Computed values

Crystal & Space group & Case & Method & Remark & Result \\
\hline
tetragonal ZrV$_{4}$Ru$_{5}$ & P4/mmm & - & optB88-vdW & - & electronic density of states near the Fermi level (within about 0.2 eV) 1.129 states/eV per atom \\
orthorhombic Au$_{3}$SnBiSb & Cmcm & - & DFT-PBEsol & doubtful: the cell and its end members may not have kept one structure & ΔH$_{mix}$ relative to Au$_{3}$SnSb$_{2}$ (I4/mmm) and Au$_{3}$SnBi$_{2}$ (I4/mmm) 5.548 meV/atom \\
trigonal Zr$_{2}$Sn$_{3}$S$_{10}$ & P-3m1 & neutral tin vacancy ($\mathrm{V_{Sn}}$) (site 2 of 2), 45-atom cell, from the pure elements & DFT (LDA) & doubtful: it includes the strain energy of another functional's geometry & formation energy 3.20 eV \\
hexagonal Sc$_{2}$Zn$_{3}$Al & P6$_{3}$/mmc & (10-10) facet, 9.1 Å film & MS-B86bl & - & electronic density of states near the Fermi level (within about 0.2 eV) 0.899 states/eV per atom \\